First-principles data

ε-Ti2N (P42/mnm)
functional: r2SCAN meta-GGA
ρph(300 K) along the most conductive axis: 12.91 micro-ohm cm

Ta2NiAs (P2_1/m)
functional: r2SCAN meta-GGA
ρph(300 K) along the most conductive axis: 29.41 micro-ohm cm

LaYZnAl3 (R3m), spin-orbit: if heavy
functional: r2SCAN meta-GGA
ρph(300 K) along the most conductive axis: 39.94 micro-ohm cm
electrical resistivity anisotropy ratio (max/min): 1.04
r2SCAN Ziman electron-phonon resistivity at 77 K, SOC-corrected where applicable: 6.69 micro-ohm cm
(1/ρ)(dρ/dT) of the phonon-limited resistivity at 300 K in r2SCAN with any SOC correction: 0.360 % per K
electron transport relaxation time τtr at 300 K (Drude model, r2SCAN, incl. any SOC correction): 8.6 fs
plasma frequency (r2SCAN, with any SOC correction): 3.75 eV

SrCaZn (Pnma), spin-orbit: if heavy
functional: r2SCAN meta-GGA
ρph(300 K) along the most conductive axis: 34.28 micro-ohm cm
electrical resistivity anisotropy ratio (max/min): 1.61
r2SCAN Ziman electron-phonon resistivity at 77 K, SOC-corrected where applicable: 9.40 micro-ohm cm
(1/ρ)(dρ/dT) of the phonon-limited resistivity at 300 K in r2SCAN with any SOC correction: 0.343 % per K
electron transport relaxation time τtr at 300 K (Drude model, r2SCAN, incl. any SOC correction): 10.6 fs
plasma frequency (r2SCAN, with any SOC correction): 3.24 eV

Nb2CuSi2 (Immm)
functional: r2SCAN meta-GGA
ρph(300 K) along the most conductive axis: 20.23 micro-ohm cm

Sc3Zr2N4 (C2/m)
functional: DFT (PBEsol)
ρph(300 K) along the most conductive axis: 31.39 micro-ohm cm
electrical resistivity anisotropy ratio (max/min): 1.39
electron-phonon resistivity at 77 K in the Ziman approximation: 2.21 micro-ohm cm
temperature coefficient of the phonon-limited resistivity at 300 K: 0.467 % per K
electron momentum relaxation time at 300 K (Drude model): 14.4 fs
ħω_p (PBEsol): 3.11 eV

Sc3GeN2 (P6_3/mmc)
functional: r2SCAN meta-GGA
ρph(300 K) along the most conductive axis: 23.23 micro-ohm cm

Ti3GaN (Cmcm)
functional: DFT (PBEsol)
ρph(300 K) along the most conductive axis: 14.87 micro-ohm cm
electrical resistivity anisotropy ratio (max/min): 5.41
electron-phonon resistivity at 77 K in the Ziman approximation: 2.54 micro-ohm cm
temperature coefficient of the phonon-limited resistivity at 300 K: 0.410 % per K
electron momentum relaxation time at 300 K (Drude model): 12.8 fs
ħω_p (PBEsol): 3.70 eV